DFT results

Na2Al2O7B2 (P-31c) / HSE06 / computed least direct gap 6.10 eV / density 2.49 g/cm³ / energy above competing phases 8 meV/atom; vs measured: density = 2.532 g/cm³ (trigonal, powder, calculated from X-ray cell, X-ray Rietveld refinement)
Ca2Cu(AsO4)2 (C2/m) / r2SCAN+U / computed least direct gap 2.60 eV / computed band gap with spin-orbit coupling 2.52 eV